In4AlP4As [I-4m2] | SCAN+rVV10 | V/N: 24.7 Å³/atom
RuAsTe [P21/c] | BEEF-vdW | V/N: 20.6 Å³/atom
Co<sub>4</sub>NiPd<sub>3</sub>Si<sub>4</sub> [I-42m, no. 121] | DFT (PBEsol) | calculated energy gap: 0.00 eV
Nb3VAu4Al4 [C2/m] | r2SCAN meta-GGA | density of electronic states g(E) within roughly 0.4 eV on either side of the Fermi level: 0.628 states/eV per atom | electron spin polarization in an energy window around E<sub>F</sub>: 0.56 % | Γ-point frequency of the computational cell's topmost phonon branch: 336.3 1/cm | highest spin moment of any atom: 2.418 μB | E<sub>mix</sub> (ref. NbAuAl and VAuAl, both P63/mmc): 0.894 meV/atom